Formula; Case; Method; γ_surf [J m-2]
alpha-spodumene (LiAlSi2O6); (001)-oriented surface, 7.4 Å thick layer; DFT (r2SCAN); 1.65